Computed values

According to B3LYP-D4/C-PCM, the second intermediate in the aqueous cleavage of the Si-O bond of SiF-O at a corner of the prism Si6O9, on the edge between its two triangles, whose other corners bear H (a cluster model of SiO2) by F⁻ (3 further explicit waters, etchant at 1 mol/L, associative path; at this point: adduct) has a d(Si–O) for the bond to the leaving group of 1.727 Å. According to r²SCAN+rVV10, an MFM capacitor at 0 V (ferroelectric: Pca21 Hf$_{0.5}$Zr$_{0.5}$O$_2$ (111), both electrodes: Pt (111)) (6 cation planes thick, ordered alloy, fcc Pt strained to fit the film, abrupt single-domain model, polarization counted from cubic fluorite, with La in place of all the outermost cations and 1/2 O removed for each outermost cation at its top interface, at the bottom electrode) (remark: this method missed its lab check; an electrode reconstructed; includes any change in the interface's bonding) has an electron barrier change ΔΦ$_n$ upon polarization switching (away from the electrode minus toward it) of 0.10 eV and an effective screening length λ$_{eff}$ of 0.014 Å. At the B2GP-PLYP-D3(BJ)//ωB97X-D3(BJ) level, the gas-phase dissociation MoO2(NH2)(iPr-amd) → MoO2(NH2) + iPr-amd (iPr-amd: N,N'-diisopropylacetamidinato) (remark: not checked against measurements) shows a BDE at 0 K of 4.19 eV. At the r²SCAN+rVV10//rev-vdW-DF2 level, the reaction TaH(Cp)* → TaH* + (Cp)* on N-terminated ε-TaN(10-11) (remark: the same calculation in rev-vdW-DF2 missed its lab check; a much lower path may exist; only an estimate, as no saddle converged) shows an E$_a$ from the adsorbed reactant of 2.33 eV. According to RPBE//r²SCAN+rVV10, the reaction Hf(HCOO)4* → Hf(HCOO)4(g) at the added Hf atom (originally bonded to 6 F) on HfF$_4$(100) + 1 HfF$_4$ unit (1.52 nm² cell) (remark: not checked against measurements) has an energy change on desorption of the etch product of 0.14 eV. At the DFT-r2SCAN level, an O atom (neighbours Zn at 1.92 Å (which has 3 O), In at 2.10 Å (5 O), Zn at 2.11 Å (5 O), In at 2.19 Å (5 O); 2.94 Å from the defect) at an O vacancy holding one H (charge +1; as H on metal; the missing O was bonded to 1 In and 3 Zn; nearest metals Zn at 1.9 Å, Zn at 1.9 Å, In at 2.4 Å, Zn at 2.8 Å and In at 3.0 Å) in amorphous In-Zn oxide (In:Zn = 1:2) (remark: such values missed their lab check; a learned potential made the glass; includes a lasting rearrangement of the glass) shows a ¹⁷O NMR quadrupolar coupling parameter C_Q of 1.20 MHz and an asymmetry parameter η of the electric field gradient tensor of 0.82. According to optB88-vdW//rev-vdW-DF2, the reaction Mo(cyclo[C(CH2)CHCHCHCHCH])(PhMe)* → Mo(PhMe)* + cyclo[C(CH2)CHCHCHCHCH]* on Mo(110) precovered with 9.1 O per nm² (1.75 nm² cell) (remark: this method puts whole depositions too far uphill) has an energy of reaction with all species adsorbed separately of -0.87 eV. At the LAK on r²SCAN geometries level, rutile GeO2 (P42/mnm) with F on 3.12% of the O sites (2.2×10²¹ cm⁻³) (periodic array of neutral dopants, at the undoped r2SCAN lattice, no spin-orbit coupling) (remark: not checked against measurements) shows an E$_F$ relative to the CB edge (undoped host, equal number of excess electrons, jellium countercharge) of 1.550 eV. At the optB88-vdW//rev-vdW-DF2 level, the reaction H2* + I* → HI* + H* on Al-terminated θ-CuAl2(001) precovered with 6.8 I per nm² (1.46 nm² cell) (remark: the same calculation in rev-vdW-DF2 missed its lab check on clean surfaces' barriers; the surface itself rearranges; the path may rise further; only an estimate, as no saddle converged) shows an E$_{act}$ vs. separately adsorbed reactants of 0.73 eV and an activation energy of the reverse reaction from the separately adsorbed products of 0.57 eV. According to DFT-r2SCAN, a Zn atom (bonded to 4 O at 1.88 to 2.26 Å) in amorphous Ga-Zn oxide (Ga:Zn = 1:2) (defect-free, quenched sample 5) (remark: such values missed their lab check; a learned potential made the glass) has a QCC C_Q for Zn-67 of 37.2 MHz and an asymmetry parameter η of the electric field gradient tensor of 0.27. At the HSE06 at r²SCAN's lattice level, the P$_\text{Ge}$–V$_\text{O}$ complex in alpha-quartz GeO$_2$ (P3$_1$21) (charge -1, C1 symmetry) shows a shortest P–O bond length at the defect of 1.474 Å. According to RPBE, RhSi (P2$_1$3) (B20 structure, in shear on (001) along [100], other stresses relaxed) has a τ$_{true}$(γ = 1.4%) of 1.27 GPa, a τ$_{true}$(γ = 3.5%) of 3.16 GPa, a τ$_{true}$(γ = 7%) of 6.15 GPa, a τ$_{true}$(γ = 10.5%) of 8.72 GPa, a τ$_{true}$(γ = 14%) of 10.5 GPa and a τ$_{true}$(γ = 15.8%) of 10.8 GPa.